DFT results

crystal, symmetry, case, method, remark, result, lab value
Mn2Pd9Al, P4/mmm, -, PBEsol, -, density of states within about 0.4 eV of the Fermi energy 0.849 states/eV per atom; DOS spin polarization near E_F 8.76 %; largest on-site spin moment 3.860 μ_B, -
Ga4Ir3RuY2, P-4m2, "neutral Ir-on-Ga antisite (site 1 of 3), 30-atom supercell", PBEsol, -, density of states within about 0.4 eV of the Fermi energy 0.633 states/eV per atom, -
HgPd5Se, P4/mmm, "substitutional Te impurity at the Se site, 1 in every 4 substituted", PBEsol, -, density of states within about 0.4 eV of the Fermi energy 0.360 states/eV per atom, -
FePd2Ni5, Pbam, "neutral Fe vacancy, 32-atom cell", PBEsol, -, density of states within about 0.4 eV of the Fermi energy 1.268 states/eV per atom; DOS spin polarization near E_F -55.21 %; largest on-site spin moment 2.983 μ_B, -
tantalum digermanide (TaGe2), P3212, "substitutional Si impurity at the Ge site, 1 in every 18 substituted", r²SCAN, -, density of states within about 0.4 eV of the Fermi energy 0.300 states/eV per atom, -
In2Ru2LaB, P4/mmm, "substitutional C impurity at the B site, 1 in every 4 substituted", r2SCAN+SOC, -, density of states within about 0.4 eV of the Fermi energy 0.377 states/eV per atom, -
D022 Pt3V, -, -, r2SCAN+rVV10, -, density of states within about 0.4 eV of the Fermi energy 0.848 states/eV per atom; DOS spin polarization near E_F 35.84 %; largest on-site spin moment 1.296 μ_B, "Pt3V (phase not stated): ordered moment 1 μB (for V, 1.7 K, atomically ordered)"
AlPtCaBa, R3m, -, LDA, -, density of states within about 0.4 eV of the Fermi energy 0.913 states/eV per atom, -
β-GaCo, -, "substitutional Sn impurity at the Co site, 1 in every 16 substituted", r2SCAN+rVV10, -, density of states within about 0.4 eV of the Fermi energy 0.411 states/eV per atom; DOS spin polarization near E_F 5.27 %; total magnetic moment per cell 9.638 μ_B; largest on-site spin moment 0.844 μ_B, -
Ir3TiLa2Si4, P-4m2, "neutral H interstitial, 30-atom supercell", r²SCAN, -, density of states within about 0.4 eV of the Fermi energy 0.580 states/eV per atom, -
Mo2CSi, P-6m2, "substitutional vanadium impurity at the Mo site, 1 in every 18 substituted", vdW-DF3-opt2, -, density of states within about 0.4 eV of the Fermi energy 0.541 states/eV per atom, -
BiPd9Nb2, P4/mmm, -, r²SCAN, -, density of states within about 0.4 eV of the Fermi energy 0.660 states/eV per atom, -
W2NbS4Te2, P1, "neutral Te vacancy (site 2 of 2), 36-atom supercell", HSE06, -, density of states within about 0.4 eV of the Fermi energy 0.276 states/eV per atom, -
PtTaTe5, Cmcm, "neutral H interstitial, 42-atom supercell", HSE06+D3(BJ), -, density of states within about 0.4 eV of the Fermi energy 0.202 states/eV per atom, -
CuAuBa, P-6m2, -, HSE06, doubtful, density of states within about 0.4 eV of the Fermi energy 0.325 states/eV per atom, -
InCuAg2S4, I-4, "neutral Li interstitial, 32-atom supercell", PBEsol, -, density of states within about 0.4 eV of the Fermi energy 0.559 states/eV per atom, -
Ca2TiIr3, P63/mmc, "neutral Ti vacancy, 36-atom cell", mBEEF, -, density of states within about 0.4 eV of the Fermi energy 0.673 states/eV per atom, -
Mn4CrW, F-43m, "substitutional Sb impurity at the Cr site, 1 in every 4 substituted", LDA, -, density of states within about 0.4 eV of the Fermi energy 1.363 states/eV per atom, -
MgPd3In3, R-3m, "neutral Pd vacancy, 28-atom cell", PBEsol, -, density of states within about 0.4 eV of the Fermi energy 0.394 states/eV per atom, -
MoTaS3Te, P2/m, -, LDA, -, density of states within about 0.4 eV of the Fermi energy 0.488 states/eV per atom, -
Al3MnY3Si2, P-62m, -, PBEsol+SOC, not the ground state, density of states within about 0.4 eV of the Fermi energy 0.516 states/eV per atom; largest on-site spin moment 2.081 μ_B; max. abs. orbital moment on a single atom 0.041 μ_B, -
ZnCu6Pd, P-6m2, -, HISS, -, density of states within about 0.4 eV of the Fermi energy 0.226 states/eV per atom, -
YPt6Ga, P4/mmm, "neutral Ga-on-Y antisite, 32-atom cell", r2SCAN+SOC, -, density of states within about 0.4 eV of the Fermi energy 0.581 states/eV per atom, -
antiperovskite ZnNi3C, -, "substitutional Ge impurity at the C site, 1 in every 8 substituted", r²SCAN, -, density of states within about 0.4 eV of the Fermi energy 0.484 states/eV per atom, -
Ni2Co5Rh, Pmmn, -, PBEsol, -, density of states within about 0.4 eV of the Fermi energy 0.978 states/eV per atom; DOS spin polarization near E_F -41.15 %; largest on-site spin moment 1.787 μ_B, -
Ni4Ti4Ge3Si5, Pm, "substitutional Co impurity at the Ni site (site 1 of 4), 1 in every 8 substituted", PBEsol, -, density of states within about 0.4 eV of the Fermi energy 0.671 states/eV per atom, -
BiMgBa2O6, Fm-3m, "neutral Ba vacancy, 30-atom supercell", r²SCAN, -, density of states within about 0.4 eV of the Fermi energy 0.875 states/eV per atom, -
Ba2Zn2SiSn, P-6m2, "substitutional K impurity at the Ba site, 1 in every 8 substituted", PBEsol, -, density of states within about 0.4 eV of the Fermi energy 0.412 states/eV per atom, -
Sr3Pt, P312, -, PBEsol, -, density of states within about 0.4 eV of the Fermi energy 0.593 states/eV per atom, -
tetragonal iron disilicide, -, "substitutional Cu impurity at the Fe site, 1 in every 8 substituted", optB86b-vdW, -, density of states within about 0.4 eV of the Fermi energy 0.396 states/eV per atom; DOS spin polarization near E_F 17.76 %; total magnetic moment per cell 1.623 μ_B; largest on-site spin moment 0.323 μ_B, -
CuRh2Nb, P4/mmm, -, HSE06, -, density of states within about 0.4 eV of the Fermi energy 0.200 states/eV per atom, -
Cu3AsS4, P-43m, "substitutional Ta impurity at the As site, 1 in every 4 substituted", HSE06, "doubtful: the average over energy may be far from the value at the Fermi level itself, and can even change the other way", density of states within about 0.4 eV of the Fermi energy 0.069 states/eV per atom, -